A Zn atom (bonded to 3 O and 1 H; to 5 O without the defect; 1.76 Å from the defect) at an O vacancy holding one H (charge -1; as H on metal; the missing O was bonded to 1 In and 3 Zn; nearest metals Zn at 1.8 Å, Zn at 2.0 Å, Zn at 2.2 Å, In at 2.7 Å and Zn at 3.0 Å) in amorphous In-Zn oxide (In:Zn = 1:5) was studied in LAK on r2SCAN geometries (remark: such values missed their lab check; a learned potential made the glass; it may ionize in a larger cell; metals trap two of the electrons, and in HSE06 such forms are almost never as stable as charge +1; includes a lasting rearrangement of the glass), where its nuclear quadrupole coupling constant C_Q of ⁶⁷Zn equals -27.7 MHz. A Zn atom (bonded to 4 O at 1.91 to 2.17 Å) in amorphous ternary oxide containing gallium and zinc in a mole ratio of 1 to 5 (non-defective cell, melt-quench realization 7) was studied in r2SCAN with semicore states (remark: such values missed their lab check; a learned potential made the glass), where its nuclear quadrupole coupling constant C_Q of ⁶⁷Zn equals 28.9 MHz. Within r²SCAN, a Zn atom (bonded to 4 O; 3.57 Å from the defect) at interstitial H (charge +1; as a hydroxyl; nearest metals Ga at 2.4 Å, Zn at 2.6 Å, Ga at 3.2 Å, Zn at 3.4 Å and Zn at 3.6 Å) in amorphous ternary oxide containing gallium and zinc in a mole ratio of 1 to 1 (remark: such values missed their lab check; a learned potential made the glass; includes a lasting rearrangement of the glass) is found to have a nuclear quadrupole coupling constant C_Q of ⁶⁷Zn of 21.6 MHz and a quadrupole asymmetry parameter η of 0.56. A Zn atom (bonded to 4 O; 3.21 Å from the defect) at interstitial H (charge -1; as a hydroxyl; nearest metals Zn at 2.5 Å, In at 2.8 Å, Zn at 2.9 Å, Zn at 3.1 Å and In at 3.1 Å) in amorphous ternary oxide containing indium and zinc in a mole ratio of 1 to 2 was studied in HSE06 on r2SCAN geometries (remark: such values missed their lab check; a learned potential made the glass; it may ionize in a larger cell; metals trap two of the electrons, and in HSE06 such forms are almost never as stable as charge +1), where its nuclear quadrupole coupling constant C_Q of ⁶⁷Zn equals -24.7 MHz.